First-principles data

Crystal & Space group & Theory & Remark & Result \\
\hline
CeCoNiAl & P6$_{3}$mc & r²SCAN & - & calculated band gap 0.0 eV \\
HoO(OH) & Pmn2$_{1}$ & PBEsol & without LO-TO splitting & highest zone-center phonon frequency 3567 cm-1 \\